First-principles data

## Cd2K2O4Sr in C2/m, neutral O(i), periodic cell with 27 atoms
optB88-vdW results
calculated widest gap near the Fermi level: 1.143 eV
calculated gap between filled and empty levels: 1.143 eV

## MgPb2S3 in Immm, neutral S(Pb), 30 atoms per supercell, pure elements as reference
PET-OMat-S (machine-learned potential) results
defect formation energy: 3.2 eV

## Al3Ga2In2Sb7 in P1, Si(Sb) (site 3 of 7), substitution level 1/14
r2SCAN results
lattice constant a: 4.372 Å
lattice constant b: 7.619 Å
lattice constant c: 13.32 Å
mean distance from the doped site to its 4 nearest neighbours: 2.484 Å
change in volume per atom: -1.893 %

## MoSiZr in Pnma
LDA results
density of states within about 0.4 eV of the Fermi level: 0.480 states/eV per atom

## CoIn2 in Fddd, (100) face, 5.2-Å-thick slab
MACE-MPA-0 (machine-learned potential) results
surface energy: 0.9 J/m²

## NaNdSe2 in R-3m, (11-20) face, 8.4-Å-thick slab
PBEsol results
ionization potential: 4.2 eV

## Al2C3Nb2Ti3 in R-3m, neutral Ti(Al), 40 atoms per supercell, pure elements as reference
HSE06 results
remark: doubtful: it includes the strain energy of another functional's geometry
defect formation energy: 1.3 eV

## Hf6In2S in Fm-3m, (111) face, 15.8-Å-thick slab
r2SCAN results
surface energy: 2.0 J/m²